Computed values

## *SiF3N(CH3)2 → *N(CH3)2 + *SiF3 on the Si-terminated (110) facet of Mo5Si3
RPBE//rev-vdW-DF2 results
remark: DFT didn't follow the whole path
E_a,app (from the gas-phase reactant): 0.84 eV